Computed values

When the (11-1) surface of beta-Cu2P2O7 [C2/m] (ending in O over O, from the bulk band edges) is calculated with DFT-HSE06, the electron affinity (EA) is 5.35 eV. We ran r2SCAN+rVV10 with HSE06 band edges on C on As's site in Ga2SbAs [I-42d] (in the growth that favours it most) and found that its formation energy in the 0 charge state with the Fermi level at the valence band maximum is 1.99 eV and its formation energy in the -1 charge state with the Fermi level at the valence band maximum is 2.00 eV. We ran DFT-r2SCAN on orthorhombic bismuth tungstate (100) [#41] (outermost layer a half layer of O, subsurface O, from the bulk band edges) and found that its ionization energy is 7.31 eV. When antisite Y on the Al sublattice (Y_{Al}) in YAP (yttrium orthoaluminate) is calculated with r2SCAN with HSE06 band edges (remark: further charges may be stable), the number of unpaired electrons in the +1 charge state is 1, the number of unpaired electrons in the 0 charge state is 0.00, the number of unpaired electrons in the -1 charge state is 1 and the number of unpaired electrons in the -4 charge state is 0.00. We ran DFT-r2SCAN on the (100) surface of LiAlCl4 [P21/c] (ending in Cl over Li) and found that its calculated surface gap is 6.40 eV. We ran DFT-r2SCAN on orthorhombic CaMg₄Au (100) [#51] (outermost layer Mg, subsurface Mg and CaMgAu and, on the other side, outermost layer Mg, subsurface CaMgAu) and found that its surface energy γ̄ (mean of top and bottom surfaces) is 0.86 J m-2 and its half the trace of the mean surface stress tensor (tensile positive) is 0.4 N/m. When a neutral F vacancy in BaZnPF [P4/nmm] (F-rich) is calculated with DFT-r2SCAN, the defect formation energy without geometry optimisation is 6.24 eV. When N at the S position (N_{S}) in triclinic AgZn₃GaS₅ [#1] (site 1a at 0.14 0.52 0.61, in the growth that favours it most) is calculated with r2SCAN with HSE06 band edges (remark: further charges may be stable), the formation energy in the +1 charge state with the Fermi level at the valence band maximum is 3.97 eV, the formation energy in the 0 charge state with the Fermi level at the valence band maximum is 3.34 eV and the formation energy in the -1 charge state with the Fermi level at the valence band maximum is 3.72 eV. We ran DFT-r2SCAN on an As vacancy adjacent to Si at the Al position (V_{As}–Si_{Al}) in aluminum arsenide (remark: Si_Al–v_As(-2) can rearrange into a lower defect; Si_Al–v_As can rearrange into a lower defect; at or just beyond a band edge in HSE06) and found that its (−2/−1) thermodynamic transition level above the valence band edge is 1.93 eV. We ran DFT-r2SCAN on a neutral Mn vacancy (V_{Mn}) in cubic La₂₁Mn₈C₁₂Bi₇ [#225] (Mn-rich) and found that its energy of formation is 2.16 eV. We ran r2SCAN with HSE06 band edges on a Cd vacancy (V_{Cd}) in monoclinic K₃Cd₂SbO₆ [#12] and found that its number of unpaired electrons in the -1 charge state is 1 and its number of unpaired electrons in the -2 charge state is 0.00. When Ho at the Al position (Ho_{Al}) in orthorhombic aluminium fluoride [#63] (site 8d at 0.25 0.25 0) is calculated with r2SCAN with HSE06 band edges, the emission bandwidth at 300 K for electron capture by a center of charge +1 is 1.01 eV. We ran DFT-HSE06 on monoclinic SrCoF₅ (110) [#15] (outermost layer F, subsurface F and F, from the bulk band edges) and found that its ionization energy is 11.63 eV. When Y at the Al position (Y_{Al}) in sapphire (aluminum oxide) is calculated with r2SCAN with HSE06 band edges, the (0/+1) thermodynamic transition level above the valence band edge is 1.20 eV and the donor ionization energy (0/+1) is 6.89 eV. When a Pd vacancy (V_{Pd}) in monoclinic palladium selenite [#12] is calculated with r2SCAN+rVV10 with HSE06 band edges, the number of unpaired electrons in the 0 charge state is 0.00, the number of unpaired electrons in the -1 charge state is 1 and the number of unpaired electrons in the -2 charge state is 0.00. When Cu at the Zn position (Cu_{Zn}) in zinc selenide is calculated with DFT-HSE06 (remark: further charges may be stable), the ZPL (e⁻ capture at q = 0) is 1.70 eV, the reorganisation energy λ for electron capture by a centre of charge 0 is 0.19 eV, the mean phonon energy ħω for electron capture at q = 0 is 25 meV, the lower-bound estimate of the Huang–Rhys parameter S for electron trapping in charge state 0 is 7.5, the classical ΔEb for nonradiative electron capture at charge 0 is 3.06 eV and the photoluminescence peak energy for radiative recombination of a conduction-band electron with the defect in charge state 0 is 1.51 eV.